1. tetragonal zirconium orthogermanate (ZrGeO<sub>4</sub>) (No. 125): rev-vdW-DF2 average electron effective mass 1.04 m₀
2. trigonal AlSnSb (aluminum tin antimonide) (No. 164): DFT (PBEsol) average electron effective mass 0.17 m₀
3. CaPb2Te3 (Immm): DFT (PBEsol) average electron effective mass 0.15 m₀
4. AlB2P2Sb (P3m1): r2SCAN meta-GGA average electron effective mass 0.36 m₀
5. rhombohedral magnesium metagermanate (MgGeO<sub>3</sub>) (No. 146), under biaxial strain of -3.6% in the (0001) plane: r2SCAN meta-GGA average electron effective mass 0.36 m₀
6. C10H8BrNO2S (P-1): rVV10 average electron effective mass 1.61 m₀
7. monoclinic As<sub>2</sub>C<sub>2</sub>F<sub>12</sub>N<sub>2</sub>Te<sub>4</sub> (No. 14): HSE06+D3(BJ) (remark: doubtful) average electron effective mass 2.97 m₀
8. delafossite silver gallate (No. 166), +1.6% [0001] uniaxial strain, lateral dimensions fixed: TASK average electron effective mass 0.36 m₀
9. ZnInPS (R3m): DFT (PBEsol) average electron effective mass 0.11 m₀
10. rhombohedral silver orthotellurate (Ag<sub>6</sub>TeO<sub>6</sub>) (No. 148): EV93 average electron effective mass 0.59 m₀
11. monoclinic BaO<sub>3</sub>Sb (No. 12): r2SCAN meta-GGA (remark: doubtful) average electron effective mass 0.27 m₀
12. orthorhombic AlBN<sub>2</sub> (No. 39): r2SCAN+rVV10 average electron effective mass 0.52 m₀
13. orthorhombic C<sub>2</sub>Cl<sub>4</sub>N<sub>3</sub>P (No. 63), under biaxial strain of +1% in the (001) plane: r2SCAN+D3(BJ) (remark: doubtful) average electron effective mass 4.63 m₀
14. HgB2C8N8 (P-3m1), at 1.5 GPa: HLE16 average electron effective mass 1.43 m₀
15. triclinic CH<sub>8</sub>N<sub>4</sub>O<sub>4</sub>Se (No. 2): optB88-vdW average electron effective mass 1.00 m₀
16. tetragonal CaO<sub>4</sub>Sb<sub>2</sub> (No. 139): DFT (PBEsol) average electron effective mass 0.29 m₀
17. monoclinic CsZn₂I₅ (cesium zinc iodide) (C2, No. 5): SCAN average electron effective mass 0.38 m₀
18. Sr5N2Se2 (C2/m), at 8 GPa: DFT (PBEsol) (remark: doubtful) average electron effective mass 0.26 m₀
19. orthorhombic PbMgF<sub>4</sub> (lead magnesium fluoride) (No. 63): rev-vdW-DF2 average electron effective mass 0.74 m₀
20. double perovskite cesium sodium scandium chloride: PBEsol+SOC (remark: doubtful) average electron effective mass 2.53 m₀
21. tetragonal Li<sub>3</sub>NbO<sub>8</sub> (lithium niobium oxide) (No. 121): HSE06 hybrid DFT average electron effective mass 2.22 m₀
22. PbS (P63mc): r2SCAN-L average electron effective mass 0.22 m₀ [lab value: PbS (Fm-3m): electron mass 0.16 m_e (300 K, n-type, 1-17e17 cm-3, apparent Faraday mass assuming spherical energy surfaces, Faraday rotation)]
23. tetragonal copper aluminium ditelluride (CuAlTe<sub>2</sub>) (No. 122), under biaxial strain of -3% in the (001) plane: r2SCAN meta-GGA average electron effective mass 0.37 m₀
24. Sb4SSe3Te2 (R3m): HSE06+D3 average electron effective mass 0.18 m₀
25. monoclinic Br<sub>3</sub>Cs<sub>2</sub>I<sub>2</sub>In<sub>3</sub> (No. 12): LAK average electron effective mass 0.98 m₀
26. rhombohedral LuGaF<sub>6</sub> (lutetium gallium fluoride) (No. 148): HSE06 hybrid DFT average electron effective mass 0.55 m₀
27. beta-stannous selenide (No. 63), under biaxial strain of +3% in the (001) plane: r2SCAN+rVV10 (remark: doubtful: the gap is so narrow that the bands may be inverted) average electron effective mass 0.21 m₀
28. monoclinic Cu<sub>2</sub>GeSe<sub>8</sub>SiTl<sub>2</sub> (No. 5): r2SCAN meta-GGA average electron effective mass 0.12 m₀
29. monoclinic C<sub>4</sub>H<sub>8</sub>Cl<sub>2</sub>N<sub>8</sub>Zn (No. 14): HSE06+D3(BJ) (remark: doubtful) average electron effective mass 2.57 m₀
30. monoclinic Ga<sub>4</sub>Se<sub>3</sub>Te (No. 8), +2.4% uniaxial deformation along [010]: rev-vdW-DF2 average electron effective mass 0.08 m₀
31. tetragonal CdSnMg<sub>2</sub>Te<sub>4</sub> (cadmium tin magnesium telluride) (No. 82): TASK average electron effective mass 0.54 m₀
32. In3Al2P5 (R3m), -3% biaxial strain in the (11-20) plane, other dimensions held: r2SCAN meta-GGA average electron effective mass 0.39 m₀